triclinic LaSeO3F [P-1] by PBEsol => cell volume per atom 19 Å³/atom